compound; symmetry; case; functional; remark; effective mass of electrons [m0]
MgZnSn2O6; #146; +3% biaxial strain parallel to (11-20), zero out-of-plane strain; GGA-PBE; -; 0.21
WMoS2Se2; #8; -0.75% (100) biaxial strain; PBE+D3(BJ); doubtful; 0.56
CdGa2GeN4; I-4; +1.5% biaxial strain in the (001) plane, other dimensions held; GGA-PBEsol; -; 0.11
HfWO5; Pmn21; +1% biaxial strain in the (010) plane; RPBE; -; 0.72
AlInGa2O6; #146; -; GGA-PBEsol; -; 0.24
SnPtS4; #10; -; LDA; -; 0.44
Bi2ScAlO6; P4/mmm; at 16 GPa; r²SCAN; -; 0.19
TiSi3O8; #71; -; GLLB-SC; -; 1.84
InBN2; #156; -; GGA-PBEsol; doubtful: the gap is so narrow that the bands may be inverted; 0.09
InBAsP; #31; -; GGA-PBE; doubtful: the gap is so narrow that the bands may be inverted; 0.35
TiSiC2; #186; -; optB88-vdW; -; 0.70
Na3ClI2; P-3m1; -; r²SCAN; -; 0.35